## GdCo5 (P6/mmm), transition: Curie
the spins' linear response (PBE+U, then linear spin waves) results
magnon bandwidth by linear response: 815 meV

## V2Na2As2O (I4/mmm)
r2SCAN linear response results
magnon bandwidth by linear response: 394 meV
Curie-Weiss temperature by linear response: -575 K
magnon speed by linear response: 82.1 km/s